DFT results

Zn3GaN3 (space group C2/c) by DFT (r2SCAN) => ΔHf -0.18 eV atom⁻¹
La2CoN2 (space group I4/mmm), double counting: fixed, bands: r2scan, kelvin: 600 by r2SCAN+DMFT at 600 K with a fixed double counting, paramagnetic => gap in the paramagnetic DMFT spectral function 0.0 eV, largest screened local moment along one axis from paramagnetic DMFT 1.03 μB, maximum instantaneous local moment along a single axis (DMFT) 1.64 μB